W4MoC5 [Cm] by r2SCAN -> density of states within about 0.2 eV of the Fermi energy 0.148 states/eV per atom
ZrPt₂Si₃ [Pmc2₁, orthorhombic] by optB88-vdW -> calculated band gap 0.00 eV
KNaCoO₂ [Cccm, orthorhombic] by r2SCAN -> net spin moment 0.00 μB/atom
HfMoC [P3m1, trigonal] by LDA -> density of states within about 0.2 eV of the Fermi energy 0.683 states/eV per atom, avg. Fermi velocity v_F 2.212 10⁵ m/s